With ωB97M-V/SMD//B3LYP-D4, we obtain for the aqueous cleavage of the Sn-O bond of Sn(OH)F2-OSn(OH)3 (a cluster model of SnO2) by H2O2 (keeping its O-O bond) (3 further explicit waters, etchant at 1 mol/L, a path on which the metal first binds the new group) (remark: this method missed its lab check; no saddle was found, so a constrained structure stands in for it; includes the metal's uptake of water; the metal may hold too few waters; forms with a further bridge, which can be much lower, were left out) an electronic energy ΔEel of the second TS (H transfer with rupture of the Sn–O bond) referenced to the infinitely separated reactants of -144.5 kJ/mol. Calculations on the wet-etch step in which acid hydrolysis with H3O⁺(aq) breaks the B-O bond of B(OH)2-OSi(OH)3 (model cluster for borosilicate glass) (2 further explicit waters, etchant at 1 mol/L, associative path) with ωB97M-V/SMD//B3LYP-D4 (remark: this method missed its lab check; a structure keeps a stray imaginary mode; probably too high, as the hydronium must stay beside the bond) yield an electronic energy of the second transition state (hydrogen transfer) with respect to the isolated reactants of 11.1 kJ/mol. Calculations on the cleavage of the Sc–N bond by H3PO4 in water for the ScCl2(H2O)-NHSc(OH)2(H2O) cluster model of ScN (3 further explicit waters, etchant at 1 mol/L, a path on which the metal first binds the new group) with ωB97M-V/SMD//B3LYP-D4 (remark: this method missed its lab check; no saddle was found, so a constrained structure stands in for it; includes the metal's uptake of water; the metal may hold too few waters; forms with a further bridge, which can be much lower, were left out) yield an electronic energy of TS2 (Sc-N bond cleavage) relative to the separated reactants of -186.7 kJ/mol. With ωB97M-V/SMD//B3LYP-D4, we obtain for the aqueous cleavage of the Sn-O bond of Sn(CH3)2(OH)-OSn(OH)2CH3 (a cluster model of a tin-oxo resist) by H2O2 (keeping its O-O bond) (3 further explicit waters, etchant at 1 mol/L, a path on which the metal first binds the new group) (remark: this method missed its lab check; no saddle was found, so a constrained structure stands in for it; includes the metal's uptake of water; the metal may hold too few waters; forms with a further bridge, which can be much lower, were left out) an electronic energy of TS2 (Sn-O bond cleavage) relative to the separated reactants of -55.7 kJ/mol.